First-principles data

amorphous TiO2 with 4.1 OH per square nanometre, following O-H* + MoO2Cl2 → O-MoO2Cl* + HCl, reaction MoO2Cl* + H2 → MoHO2* + HCl, at a gas pressure of 10 Pa, in a 1.46 nm² simulation cell / transition-state theory on ωB97M-V//r2SCAN+rVV10 (remark: not checked against measurements; one patch of a glass that a learned potential made; the precursor's own reaction is doubtful) / base-10 logarithm of the per-site net rate in s⁻¹ at 150 °C, assuming no competing reactions -14.4 / base-10 logarithm of the per-site net rate in s⁻¹ at 250 °C, assuming no competing reactions -11.2 / base-10 logarithm of the per-site net rate in s⁻¹ at 350 °C, assuming no competing reactions -9.0 / base-10 logarithm of the per-site net rate in s⁻¹ at 450 °C, assuming no competing reactions -7.5
SiO2(101) (α-cristobalite, single SiOH: 4.9 nm⁻²), O atom (in Cl3MoO; bonded to Mo) of the adsorbed product of the step O-H* + MoOCl4 → O-MoOCl3* + HCl, surface coverage 0.61 nm⁻² / PBEsol ΔSCF on r2SCAN+rVV10 geometries (remark: its lab check passed, but had no case like this; the product may have lower forms; less sure, as electrons probably drifted into a level that the hole pulls down) / O 1s core ionization energy (relative to the vacuum level of the surface with no adsorbate, calibrated using one experimental peak) 538.39 eV / oxygen 1s core-electron binding energy shift (ΔCEBE) from the same level in the substrate 0.45 eV
ruthenium aluminide [No. 221], isolated 2.95 nm thick (110) slab, 14-atomic-layer slab, ordered O adsorption on the top side at a coverage of 7.9 × 10¹⁴ atoms/cm² / r2SCAN (remark: not checked against measurements; magnetic here, unlike the bulk, perhaps spuriously) / [E(slab + n O) − E(slab) − (n/2) E(O2)]/n without ZPE -3.30 eV
InGaZnO4 (amorphous, quench rate = 270 K/ps), O atom (bonded to 2 Ga and 1 Zn; 2.74 Å from the defect) at an O vacancy holding one H (charge -1; as H on metal; the missing O was bonded to 1 In, 1 Ga and 1 Zn; nearest metals Zn at 1.5 Å, Ga at 2.0 Å, In at 2.8 Å, In at 3.2 Å and Ga at 3.3 Å) / r2SCAN (remark: not checked against measurements; a learned potential made the glass; it may ionize in a larger cell; metals trap two of the electrons, and in HSE06 such forms are almost never as stable as charge +1; without the cell's charged background, about 0.2 eV higher per unit of positive charge; with the core hole its sign may differ) / initial-state O 1s core-level binding energy shift relative to the O average in the defect-free film 0.36 eV / O 1s binding energy shift in the initial-state approximation, relative to the same atom without the defect 0.26 eV
gas-phase reaction LaI2 → LaI + I / a collision-limit estimate on CCSD(T)//PBE0-D3(BJ) (remark: not checked against measurements; a ground state's spin is unsure) / log10(k∞,max/s⁻¹) at 200 °C -24.1 / log10(k∞,max/s⁻¹) at 300 °C -17.2 / log10(k∞,max/s⁻¹) at 400 °C -12.4
amorphous mixed oxide of indium, gallium and zinc in the atomic proportions 4:2:3, In atom (bonded to 6 O; 2.50 Å from the defect) at interstitial H (charge -1; as a hydroxyl; nearest metals Zn at 2.5 Å, In at 2.5 Å, In at 2.5 Å, In at 2.7 Å and Zn at 2.9 Å) / LAK on r2SCAN geometries (remark: such values missed their lab check, which had only other elements; a learned potential made the glass; it may ionize in a larger cell; metals trap two of the electrons, and in HSE06 such forms are almost never as stable as charge +1) / quadrupole coupling constant C_Q of ¹¹⁵In -225 MHz
SiH3/fluorinated m-HfO2(-111) (18.3 F nm⁻²), non-dissociative adsorption, θ = 0.76 nm⁻² / rev-vdW-DF2//r2SCAN+rVV10 (remark: not checked against measurements; the surface is metastable, as it has a lower form; a bond of the surface opens) / E_ad (negative values indicate attraction to the surface) -1.00 eV
TiF4 adsorbed on monolayer MoS2 (freestanding), non-dissociative adsorption, θ = 0.72 nm⁻² / r2SCAN+rVV10 / minimum Ti-S distance between adsorbate Ti and surface S 3.21 angstrom / largest change in Ti-F bond length on adsorption 0.007 angstrom
Mo at the coincidence-site-lattice interface Ru(0001)/β-Si3N4(0001), substituting for Ru 0.9 Å from the interface plane, one solute atom per 1.58 nm², matched at 25:3 surface cells, rotated by 30°, Si3N4 strained by 2.6% and 2.6% / r2SCAN (remark: not checked against measurements; an idealized interface, with no sites tried inside the Si3N4) / segregation energy ΔE_seg from a bulk Ru substitutional site (negative if bound) -0.46 eV
Mg and Si co-doped wurtzite AlN (16.7% and 16.7% of cation sites, respectively), (0001) film, -2% epitaxial strain, one Al32Mg8Si8N48 SQS supercell / r2SCAN+rVV10 (remark: not checked against measurements) / lattice constant a 3.054 angstrom / lattice parameter c 5.041 angstrom
amorphous Al2O3 surface at a coverage of 7.2 OH per nm², Si atom (bonded to N and 3 C) of intact adsorbed trimethyl(pyrrolidino)silane, surface coverage 0.90 nm⁻² / HSE06 ΔSCF on r2SCAN+rVV10 geometries (remark: its lab check passed, but had no case like this; one small patch, and a learned potential made the glass; the surface is metastable, as it has a lower form; a bond of the surface opens) / Si 2p3/2 core ionization energy (relative to the vacuum level of the surface with no adsorbate, calibrated using one experimental peak) 106.49 eV
Sb in place of one Co atom 0.7 Å below the Si-terminated CoSi2(111) surface, Sb relaxes off the site / rev-vdW-DF2 / vertical offset of Sb above the highest atoms of the clean substrate 1.59 angstrom / off-site relaxation distance of antimony 2.28 angstrom / r(Sb–nearest Si) 2.69 angstrom / Bader effective charge of Sb 0.06 e / maximum relaxation distance of any host atom 0.07 angstrom
ionizing electron collision that splits a free AlH molecule to give H + Al⁺ + 2e / ωB97M-V//ωB97X-D3(BJ) (remark: not checked against measurements) / thermodynamic threshold energy at 0 K 8.77 eV
amorphous mixed oxide of indium, gallium and zinc in the atomic proportions 2:1:2, O atom (bonded to 1 In, 1 Ga and 1 Zn; 3.68 Å from the defect) at an O vacancy (charge +2; the missing O was bonded to 2 In, 1 Ga and 1 Zn; nearest metals Zn at 2.0 Å, Ga at 2.4 Å, In at 2.4 Å, In at 2.4 Å and Zn at 3.2 Å) / r2SCAN (remark: not checked against measurements; a learned potential made the glass; includes a lasting rearrangement of the glass; without the cell's charged background, about 0.2 eV higher per unit of positive charge; with the core hole its sign may differ) / initial-state O 1s core-level binding energy shift relative to the O average in the defect-free film -0.12 eV / O 1s binding energy shift in the initial-state approximation, relative to the same atom without the defect -0.14 eV
the product complex of the gas-phase abstraction WOCl4 + SiH3 → WOCl3 + SiH3Cl, doublet / PBE0-D3(BJ)//ωB97X-D3(BJ) (remark: not checked against measurements; strong spin-orbit coupling is left out) / enthalpy relative to the separated reactants at 298 K -197.2 kJ/mol
the gas-phase dissociation Ni(MeCp) → Ni + MeCp / CCSD(T)//ωB97X-D3(BJ) (remark: not checked against measurements) / D_0 3.17 eV